Calculated properties

PBEsol gives CaRu2GeAs (I4mm) an elastic constant C33 of 166.4 GPa, an elastic constant C44 of 51.87 GPa, a Poisson's ratio (Hill average) of 0.282, a longitudinal speed of sound in a polycrystal of 5.261 km/s, a transverse speed of sound in a polycrystal of 2.900 km/s and an elastic Debye temperature of 369.4 K. PBEsol predicts that Sc4In2O (I4/mmm) has an elastic constant C33 of 147.9 GPa, an elastic constant C44 of 13.81 GPa, a Poisson's ratio (Hill average) of 0.319, a longitudinal speed of sound in a polycrystal of 5.062 km/s, a transverse speed of sound in a polycrystal of 2.611 km/s and an elastic Debye temperature of 321.4 K. PBEsol predicts that V4W5 (I4/mmm) has an elastic constant C33 of 429.1 GPa, an elastic constant C44 of 71.70 GPa and a Poisson's ratio (Hill average) of 0.350. PBEsol gives TiRu5Si4 (P4/mmm) an elastic constant C33 of 473.8 GPa, an elastic constant C44 of 82.96 GPa, a Poisson's ratio (Hill average) of 0.315, a longitudinal speed of sound in a polycrystal of 6.923 km/s, a transverse speed of sound in a polycrystal of 3.600 km/s and an elastic Debye temperature of 514.6 K.